DFT results

HSE06-D3(BJ)//r2SCAN+rVV10 predicts that the reaction O-[C3H9Si]* + MoO2Br2 → O-MoOBr2(O[C3H9Si])* at a full inhibitor layer of (dimethylamino)trimethylsilane (bound by SiMe3(NMe2) + H* → SiC3H9* + C2H7N; 2.8 per nm²) on non-crystalline SiO2 with 4.1 surface OH groups per square nanometer (1.45 nm² cell) (remark: not checked against measurements; one patch of a glass that a learned potential made; the slab has a lower form) has a transition-state energy (relative to the separated reactants) of 1.14 eV, an activation barrier (from the adsorbed state) of 1.78 eV and a reaction energy (from the separated reactants to the adsorbed products) of -0.36 eV.